{"formula": "Sc4Ti2Si3C3", "sg": "C2/c", "xc": "r2SCAN meta-GGA", "formation energy [eV per atom]": -0.78}
{"formula": "SrCuScSeS2", "sg": "Cmcm", "xc": "r2SCAN meta-GGA", "electron mass (along a) [m_e]": 0.47, "electron mass (along c) [m_e]": 1.6, "electron mass (along b) [m_e]": 1.8}